First-principles data

formula	case	theory	remark	FWHM at 0 K of the luminescence from electron capture by a centre of charge 0 [eV]
m-hafnium dioxide	As dopant on a Hf site (As_Hf), net spin 1 μB at charge 0 and 0 μB at charge -1	HISS	one charge is never the lowest (negative U); such values missed their lab check	0.65